Simulation summary

We ran PET-OMat-S (machine-learned potential) on Au3InSb2 [I4/mmm] and found that its formation enthalpy is -0.1 eV/atom.
When Ru2Ni intermetallic [P-62m] is calculated with r²SCAN, the formation enthalpy is 0.1 eV/atom.
We ran PET-MAD-S 1.6 (machine-learned potential) on Ga3Al3As2Sb4 [P3m1] and found that its formation enthalpy is -0.3 eV/atom.
We ran r²SCAN on Li4AuBr5 [R3m] and found that its formation enthalpy is -1.4 eV/atom.
We ran GGA-PBEsol on TaGaAl2 intermetallic [I4/mmm] and found that its formation enthalpy is -0.3 eV/atom.
When Cd6SSeTe4 [P3m1] is calculated with rVV10, the formation enthalpy is -0.3 eV/atom.
When SrZnW2O8 (strontium zinc tungsten oxide) [I-4] is calculated with r²SCAN, the formation enthalpy is -2.4 eV/atom.
We ran SevenNet-0 (machine-learned potential) on WRuIrCu intermetallic [Pmmm] and found that its formation enthalpy is -0.1 eV/atom.
We ran AM05 on KLi6BiO6 (potassium lithium bismuth oxide) [R-3m] and found that its formation enthalpy is -1.8 eV/atom.
We ran LAK on VSn [I4/mmm] and found that its formation enthalpy is 0.1 eV/atom.
When CaCuAg intermetallic [Imma] is calculated with LDA (remark: doubtful: it includes the strain energy of another functional's geometry), the formation enthalpy is -0.1 eV/atom.
When SnCdTe2 [P3m1] is calculated with LDA, the formation enthalpy is -0.1 eV/atom.